First-principles data

compound & case & method & remark & XPS chemical shift of Al 2p3/2 from the substrate component [eV] & Al 2p3/2 core-level shift excluding final-state screening, relative to the same line of the substrate [eV] & screening component of the substrate-referenced aluminum 2p3/2 binding-energy shift [eV] \\
\hline
clean α-Al2O3(0001) & surface Al atom (bonded to 5 O; 0.6 Å below the adsorbate-free surface's top heavy atom) beside reacted ZnEt2 (split into C2H5Zn (on O) and C2H5 (on Al)), surface concentration Γ = 0.73 nm⁻² & r2SCAN ΔSCF on r2SCAN+rVV10 geometries & its lab check passed, but had no case like this; other products may be lower & -0.12 & -0.31 & 0.19 \\